First-principles data

DD-r²SCAN gives As on Al's site in α-Al2O3 in R-3c (net spin 1 μB at charge -1 and 0 μB at charge -2) a total mass-weighted distortion ΔQ (-1/-2) of 2.88 amu^½ Å and a largest atomic displacement between the -1 and -2 charge states of 0.35 Å.
DD-r²SCAN gives a H interstitial defect next to a Ti-for-Hf substitution in monoclinic hafnium dioxide (overall spin moment 0 μB when the defect charge is -1, 1 μB when it is -2, metastable arrangement when it is -1) (remark: one charge is never the lowest (negative U); the pair isn't bound at some charges) a total mass-weighted distortion ΔQ (-1/-2) of 1.73 amu^½ Å and a largest atomic displacement between the -1 and -2 charge states of 0.14 Å.
HSE06 predicts that Fe on Ga's site next to a vacancy of N in wurtzite GaN in P63mc (net spin 5 μB at charge +1 and 4 μB at charge 0) has a total mass-weighted distortion ΔQ (+1/0) of 1.61 amu^½ Å and a largest atomic displacement between the +1 and 0 charge states of 0.13 Å.
HISS predicts that a Sn-for-Zr substitution in monoclinic zirconium oxide in #14 (M_tot = 1 μ_B at q = -1, M_tot = 0 μ_B at q = -2) (remark: one charge is never the lowest (negative U)) has a total mass-weighted distortion ΔQ (-1/-2) of 2.04 amu^½ Å and a largest atomic displacement between the -1 and -2 charge states of 0.20 Å.
DD-r²SCAN gives a vacancy of Sc in cubic Sc2O3 in Ia-3 (on the Sc site with 6 O neighbours at a mean 2.12 Å, net spin 1 μB at charge 0 and 0 μB at charge -1) (remark: one charge is never the lowest (negative U)) a total mass-weighted distortion ΔQ (0/-1) of 2.17 amu^½ Å and a largest atomic displacement between the 0 and -1 charge states of 0.12 Å.
HSE06 predicts that interstitial Zn near the interface of amorphous SiO2 on amorphous InGaZnO4 (model 2) (0.7 Å into the amorphous SiO2 from interface 1, bonded to 4 O at charge +2, bonded to 4 O at charge 0) (remark: one site in one model; one charge is only metastable; includes a wider rearrangement of the stack; this method missed its lab check; includes rebonding) has a mass-weighted distortion ΔQ (+2/0) of 22.4 amu^½ Å.
HSE06 gives an extra hydrogen atom in an interstitial position near the SiO2/SiC(1-100) boundary (4H polytype) (on the a-SiO2 side, 5.6 Å from interface 2, bonds to O: 1 at charge +1, 1 at charge -1) (remark: one site in one model; one charge is only metastable; includes a wider rearrangement of the stack; its rebonding leaves an atom further out short of a bond; involves a charge that breaks a bond of the interface's own; the H stays a proton, with its electrons on the stack's own atoms; not converged with the cell's size; its depth differs with its charge; this method missed its lab check; includes rebonding) a mass-weighted distortion ΔQ (0/-1) of 20.9 amu^½ Å.
HSE06 gives a B-vacancy complex in diamond (carbon) (M_tot = 2 μ_B at q = -1, M_tot = 1 μ_B at q = -2) (remark: the pair isn't bound at some charges) a total mass-weighted distortion ΔQ (-1/-2) of 0.61 amu^½ Å and a largest atomic displacement between the -1 and -2 charge states of 0.12 Å.
DD-r²SCAN predicts that B on Al's site next to interstitial H in wurtzite AlN in P63mc (net spin 0 μB at charge +1 and 1 μB at charge 0) (remark: one charge is never the lowest (negative U)) has a total mass-weighted distortion ΔQ (+1/0) of 1.21 amu^½ Å and a largest atomic displacement between the +1 and 0 charge states of 0.19 Å.
HISS gives a Hg-for-Ti substitution in rutile titania in #136 (overall spin moment 0 μB when the defect charge is 0, 1 μB when it is -1, metastable arrangement when it is -1) (remark: one charge is never the lowest (negative U); depends on the cell's size) a total mass-weighted distortion ΔQ (0/-1) of 1.39 amu^½ Å and a largest atomic displacement between the 0 and -1 charge states of 0.11 Å.
HISS gives Fe on La's site in hexagonal La2O3 in P-3m1 (net spin 6 μB at charge +3 and 7 μB at charge +2, in a metastable form at charge +3) (remark: the same atoms are lower as another defect; may be a broken-symmetry spin state) a total mass-weighted distortion ΔQ (+3/+2) of 4.92 amu^½ Å and a largest atomic displacement between the +3 and +2 charge states of 0.45 Å.
DD-r²SCAN gives a Ni interstitial defect next to As at a substitutional site in c-elemental silicon (M_tot = 0 μ_B at q = +1, M_tot = 1 μ_B at q = 0) (remark: the pair isn't bound at some charges; depends on the cell's size) a total mass-weighted distortion ΔQ (+1/0) of 0.60 amu^½ Å and a largest atomic displacement between the +1 and 0 charge states of 0.06 Å.
DD-r²SCAN predicts that a Si vacancy next to a P-for-Si substitution in 4H-carborundum in #186 (at the h site of Si and the k site of Si, spin moment 2 μB in charge state -1 and 1 μB in charge state -2) has a total mass-weighted distortion ΔQ (-1/-2) of 0.72 amu^½ Å and a largest atomic displacement between the -1 and -2 charge states of 0.07 Å.
HISS predicts that As on In's site in zinc-blende InP in F-43m (net spin 0 μB at charge +2 and 1 μB at charge +1) has a total mass-weighted distortion ΔQ (+2/+1) of 1.90 amu^½ Å and a largest atomic displacement between the +2 and +1 charge states of 0.11 Å.
DD-r²SCAN gives P on Si's site next to interstitial O in β-Si3N4 in P63/m (net spin 1 μB at charge 0 and 0 μB at charge -1) (remark: it has rearranged away from the named sites) a total mass-weighted distortion ΔQ (0/-1) of 1.10 amu^½ Å and a largest atomic displacement between the 0 and -1 charge states of 0.12 Å.
HISS gives a F interstitial defect next to a Hf-for-Si substitution in alpha-quartz silicon dioxide in #154 (overall spin moment 0 μB when the defect charge is +1, 1 μB when it is 0, metastable arrangement when it is 0) (remark: it has rearranged away from the named sites; the same atoms are lower as another defect) a total mass-weighted distortion ΔQ (+1/0) of 19.50 amu^½ Å and a largest atomic displacement between the +1 and 0 charge states of 1.35 Å.